DFT results

We ran HSE06 on r2SCAN geometries on an H atom (of a hydroxyl; nearest O at 0.994 and 1.73 Å; its O has In at 2.14 Å (which has 5 O), In at 2.20 Å (6 O), Zn at 2.47 Å (5 O)) at interstitial H (charge +1; as a hydroxyl; nearest metals In at 2.5 Å, In at 2.7 Å, In at 2.7 Å, Zn at 2.8 Å and Zn at 3.0 Å) in amorphous mixed oxide of indium, gallium and zinc in the atomic proportions 5:1:6 (remark: such values missed their lab check, which had only other elements; a learned potential made the glass) and found that its nuclear quadrupole coupling constant C_Q of ²H is 0.207 MHz and its ηQ is 0.09.
We ran ωB97M-V/SMD//B3LYP-D4 on the third intermediate in the aqueous cleavage of the Si-N bond of Si(NH2)3-NHCH3 (a cluster model of SiCN) by H3PO4 (3 further explicit waters, etchant at 1 mol/L, associative path; at this point: adduct) and found that its Si-N Wiberg bond order (bond to the leaving group) is 0.45, its IAO charge on the central Si atom is 1.70 e and its IAO charge on the leaving N is -0.61 e.